Simulation summary

Within MACE-MPA-0+D3(BJ) (machine-learned potential), InSbSTe2 (R3m) is found to have a volume of 27.9 Å^3/atom.

Within r2SCAN meta-GGA, a (110) film of HfVO4 (about 7 Å thick ({100} on the underlying tetragonal axes)) (remark: doubtful: the gap is so narrow that the bands may be crossed or inverted) is found to have a calculated electronic band gap of 0.10 eV.

A substitutional Pd impurity at the Co site (next to 4 Si and 4 V) in Co3V2Si4 (P-3m1) (16.7% Pd-doped) was studied in WC, where its DOS near E_F (about ±0.4 eV) equals 0.596 states/eV per atom.

TaWN2 (P-6m2) was studied in DFT (PBEsol), where its DOS near E_F (about ±0.4 eV) equals 0.387 states/eV per atom.

Within r2SCAN meta-GGA, sc As is found to have a DOS near E_F (about ±0.4 eV) of 0.407 states/eV per atom.

Within DFT (PBEsol), rutile RhO2(001) surface (thickness t = 4.6 Å) is found to have a DOS near E_F (about ±0.2 eV) of 1.030 states/eV per atom.

A substitutional B impurity at the Ge site in Si4Ge3C (P-43m) (1 out of 12) was studied in DFT (PBEsol), where its substitution energy equals 0.00 eV.

Within DFT (PBEsol), GeO2(110) surface (C2221) (thickness t = 4.4 Å) is found to have a calculated lowest direct band-gap energy E_dir of 3.543 eV. In experiments on bulk GeO2 (rutile, P42/mnm), the optical gap is 5.35 eV (direct-allowed transition).

Within optB86b-vdW, the (010) surface of HfMo (Cmmm) (9.8 Å film) is found to have a work function of 4.26 eV.

Within r2SCAN meta-GGA, a substitutional Ti impurity at the Ta site in TaNb3C4 (Pmm2) (1 out of 4) is found to have a DOS near E_F (about ±0.4 eV) of 0.231 states/eV per atom.

Within DFT (PBEsol), a (10-10) film of ZnO (about 11 Å thick) is found to have a calculated lowest direct band-gap energy E_dir of 0.857 eV.

A substitutional Ag impurity at the Mg site in MgRuSn4 (I4/mcm) (1 out of 4) was studied in BLYP (remark: doubtful: it includes the strain energy of another functional's geometry), where its substitution energy equals 0.83 eV.